Calculated properties

According to DFT-r2SCAN, InAs3O9 (space group P6_3/m) has a net moment of 0.00 μB per atom.
According to r2SCAN+U, CrTiTaO6 (space group Cmm2) has a net moment of 0.00 μB per atom.
At the DFT-r2SCAN level, KTi4N5 (space group R-3m) shows a net moment of 0.00 μB per atom.
According to r2SCAN+U, LiMnPO4 (space group Pnma) has a net moment of 0.00 μB per atom.
According to r2SCAN+rVV10, Y3Bi5O8I8 (space group Cmm2) has a net moment of 0.00 μB per atom.
At the DFT-r2SCAN level, SrZnO2 (space group P-4m2) shows a net moment of 0.00 μB per atom.
According to DFT-r2SCAN, TlVO3 (space group Pbcm) has a net moment of 0.00 μB per atom.
According to B3LYP, Sn12Ge11OsO48 (space group Cmmm) (remark: the magnetic order is undecided) has a net moment of 0.03 μB per atom.
At the r2SCAN+rVV10 level, CsGaTe2 (space group I4/mcm) shows a net moment of 0.00 μB per atom.
According to DFT-r2SCAN, NaRh2Au2In7 (space group Cmm2) has a net moment of 0.00 μB per atom.
According to DFT-r2SCAN, Co4NiPt (space group C2) has a net moment of 1.40 μB per atom.
According to DFT-r2SCAN, CdZn3S4 (space group I-42m) has a net moment of 0.00 μB per atom.
According to DFT-r2SCAN, Cs2InGaF6 (space group Fm-3m) has a net moment of 0.00 μB per atom.
According to DFT-r2SCAN, K2HfO3 (space group Pnma) has a net moment of 0.00 μB per atom.
According to HSE06+D3, CuZnSeCl (space group Pmmn) has a net moment of 0.00 μB per atom.
At the r2SCAN+rVV10 level, TlPO4 (space group Pnma) shows a net moment of 0.00 μB per atom.